Simulation summary

formula; space group; functional; remark; result; experimental value
chalcopyrite As2GeZn; -; r²SCAN; -; "effective hole mass m_h* along the direction of largest mass 0.33 m_e; m*_DOS,h 0.43 m_e; VB1–VB2 splitting at the VBM 0.09 eV; minimum energy spacing between the highest and second-highest valence bands near the band edge 0.02 eV; average effective mass of the heavier carrier 0.30 m_e"; hole mass = 0.4 m_e (chalcopyrite)
CaTeO4; Pbcn; r²SCAN; -; "effective hole mass m_h* along the direction of largest mass 45.99 m_e; VB1–VB2 splitting at the VBM 0.06 eV; closest approach in energy of the next band to the lowest conduction band in the vicinity of the CBM 0.57 eV; minimum energy spacing between the highest and second-highest valence bands near the band edge 0.00 eV; energy separation between the CBM and the opposite-spin conduction band edge 0.00 eV; absolute VBM offset between spin channels 0.00 eV"; -
I6Li2Te; R-3, rhombohedral; r2SCAN+rVV10; -; "effective hole mass m_h* along the direction of largest mass 2.21 m_e; m*_DOS,h 5.99 m_e; VB1–VB2 splitting at the VBM 0.16 eV; minimum energy spacing between the highest and second-highest valence bands near the band edge 0.04 eV; average in-plane m_h* 1.66 m_e"; -
HgLi2O2; I4/mmm, tetragonal; r2SCAN+rVV10; -; "effective hole mass m_h* along the direction of largest mass 2.62 m_e; VB1–VB2 splitting at the VBM 0.81 eV; closest approach in energy of the next band to the lowest conduction band in the vicinity of the CBM 3.03 eV; minimum energy spacing between the highest and second-highest valence bands near the band edge 0.00 eV; energy separation between the CBM and the opposite-spin conduction band edge 0.00 eV; absolute VBM offset between spin channels 0.00 eV"; -
K3O4V; I-42m, tetragonal; r²SCAN; or more; effective hole mass m_h* along the direction of largest mass 50 m_e; -
BiIrTe; P213, cubic; r²SCAN; -; "effective hole mass m_h* along the direction of largest mass 0.30 m_e; VB1–VB2 splitting at the VBM 0.67 eV; closest approach in energy of the next band to the lowest conduction band in the vicinity of the CBM 0.00 eV; minimum energy spacing between the highest and second-highest valence bands near the band edge 0.40 eV; complexity factor for electrons calculated with the r²SCAN functional 7.3"; -
spinel CdIn2Se4; -; r2SCAN+rVV10; -; "effective hole mass m_h* along the direction of largest mass 1.07 m_e; VB1–VB2 splitting at the VBM 0.44 eV; closest approach in energy of the next band to the lowest conduction band in the vicinity of the CBM 0.77 eV; minimum energy spacing between the highest and second-highest valence bands near the band edge 0.00 eV; energy separation between the CBM and the opposite-spin conduction band edge 0.00 eV; absolute VBM offset between spin channels 0.00 eV"; -
HNaSe; R3m, rhombohedral; r²SCAN; -; "effective hole mass m_h* along the direction of largest mass 1.95 m_e; VB1–VB2 splitting at the VBM 0.00 eV; closest approach in energy of the next band to the lowest conduction band in the vicinity of the CBM 3.40 eV; minimum energy spacing between the highest and second-highest valence bands near the band edge 0.00 eV"; -
As2MgMn2; P-3m1, trigonal; r²SCAN; -; "effective hole mass m_h* along the direction of largest mass 1.71 m_e; VB1–VB2 splitting at the VBM 0.19 eV; closest approach in energy of the next band to the lowest conduction band in the vicinity of the CBM 0.08 eV; minimum energy spacing between the highest and second-highest valence bands near the band edge 0.10 eV"; -
Li4N2Sr; I41/amd, tetragonal; r2SCAN+rVV10; or more; effective hole mass m_h* along the direction of largest mass 50 m_e; -
BiRhS; P213, cubic; r2SCAN+D4; -; "effective hole mass m_h* along the direction of largest mass 0.43 m_e; VB1–VB2 splitting at the VBM 0.62 eV; N_v*K* (holes) 11.6"; -
BeSiP2; I-42d; r²SCAN; -; "effective hole mass m_h* along the direction of largest mass 0.43 m_e; VB1–VB2 splitting at the VBM 0.01 eV; closest approach in energy of the next band to the lowest conduction band in the vicinity of the CBM 0.00 eV; minimum energy spacing between the highest and second-highest valence bands near the band edge 0.00 eV; energy separation between the CBM and the opposite-spin conduction band edge 0.00 eV; absolute VBM offset between spin channels 0.00 eV"; -